Computed values

When the TiN/o-ZrO₂/TiN stack in short circuit ((001)-oriented Pca2_1 film, Ti-terminated (111) electrodes) (8 cation planes thick, rock-salt TiN strained to fit the film, abrupt single-domain model, polarization counted from cubic fluorite, polarized from bottom to top, with one O moved from the film's outermost layer into the electrode at the top interface, one per 80 Å², neutral cell) is calculated with spin-polarized r2SCAN+rVV10 on geometries relaxed without spin (remark: the same calculation in r2SCAN+rVV10 missed its lab check; an electrode reconstructed; the defect may be spread over several sites), the energy to move that O into the electrode is -0.41 eV.